Calculated properties

Compound, Symmetry, System, Functional, Remark, Result
AuCaF5, "P-1, triclinic", under biaxial strain of -0.5% in the (001) plane, PBEsol, -, static dielectric constant 6.7
BMg3N3, "P4/mmm, tetragonal", -, HSE06, -, bulk modulus 126 GPa
GeNi, "Pm-3m, cubic", -, LDA, -, density of states within about 0.4 eV of the Fermi level 0.482 states/eV per atom
AsGaGeTe, "P3m1, trigonal", -, LDA, doubtful: it relaxed to a cell whose proportions differ from the given one's by over 8%, calculated band gap 0.00 eV
HfNb5Pd2, Immm, -, r2SCAN, -, volume 17.5 Å³ per atom
Cd2HgZnTe4, P3m1, -, PET-OMAD-S (machine-learned potential), -, volume 32.8 Å³ per atom
S3Se3TiZr2, "P3m1, trigonal", same cell size and shape as HfZr2S3Se3, PBEsol+DMFT, -, largest lasting moment of a d shell in the paramagnet 0.035 μB; largest instantaneous moment of a d shell 1.422 μB
Cu5Pd3, "Cmmm, orthorhombic", under uniaxial strain of +0.8% in the [001] direction, PBEsol, -, lowest optical phonon at the zone centre (negative if imaginary) 73.34 cm⁻¹
ordered Pt2Ge0.5Si0.5, "P4mm, tetragonal", -, r2SCAN, -, "resistivity times mean free path, ρλ (along c) 45.40 10⁻¹⁶ Ω m²"
ordered Al0.75Ga0.25As0.25Sb0.75, "Pmm2, orthorhombic", -, PBEsol, -, hole mass (harmonic mean over directions) 0.137 m_e; shear modulus (Hill average) 31.34 GPa; Young's modulus (Hill average) 79.34 GPa; highest zone-centre vibration of the computed cell 341.4 cm⁻¹; energy of mixing from Ga4AsSb3 and Al4AsSb3 in the Pmm2 structure 10.96 meV/atom; Poisson's ratio (Hill average) 0.266
Pt2Te, "P6_3/mmc, hexagonal", -, CHGNet 0.3.0 (machine-learned potential), -, lowest optical phonon at the zone centre (negative if imaginary) 63.44 cm⁻¹
Sr2Co2GaGe, P4mm, -, SevenNet-l3i5 (machine-learned potential), -, shear modulus (Hill average) 19.94 GPa; Young's modulus (Hill average) 52.35 GPa; elastic constant C11 92.77 GPa; elastic constant C12 29.08 GPa; elastic constant C13 32.72 GPa; elastic constant C33 55.42 GPa
InGaTe2, P3m1, +2.4% biaxial strain in the (0001) plane, LDA, -, volume 32.5 Å³ per atom
F6HfTa, "Fm-3m, cubic", -, LDA, "doubtful: a missing or small moment may come from starting with too little spin, or none", volume 16.7 Å³ per atom
ordered Ge0.125Si0.875, "Cm, monoclinic", -, HSE06, -, lattice constant a 12.82 Å; lattice constant b 3.867 Å; lattice constant c 6.693 Å; density 2.737 g/cm³; mean distance to the nearest neighbour 2.358 Å; β of the conventional cell 100.0 °
AsBaBrMg, "P4/nmm, tetragonal", -, MACE-MPA-0 (machine-learned potential), -, volume 30.4 Å³ per atom
HfSc9Zr2, "Immm, orthorhombic", -, vdW-DF-C09, doubtful: it includes the strain energy of another functional's geometry, formation energy 0.05 eV per atom
Ti3RhNi2, P4/mmm, -, HSE12s, "doubtful: the k-mesh, or the interpolation on it, may be too coarse; without LO-TO splitting", highest zone-center phonon 307 cm⁻¹
CaLa2Mg, "Pmm2, orthorhombic", -, PBEsol, -, lowest optical phonon at the zone centre (negative if imaginary) 43.16 cm⁻¹
Cd3Mn2SeTe4, "I-4m2, tetragonal", same cell size and shape as Cd3Zn2SeTe4, PBEsol+DMFT, -, calculated band gap 1.39 eV
PRbZn, "P6_3/mmc, hexagonal", -, TASK, -, calculated smallest direct gap 2.336 eV
AgCuAl4, P4/mcc, -, HSE06, -, lowest optical phonon at the zone centre (negative if imaginary) 59.15 cm⁻¹
CNbOZr, "P4/mmm, tetragonal", -, WC, -, density of states within about 0.2 eV of the Fermi level 0.387 states/eV per atom; mean Fermi velocity 7.472 10⁵ m/s
ordered Si0.5Ge0.5, "P6_3mc, hexagonal", -, r2SCAN, doubtful, static dielectric constant 12.9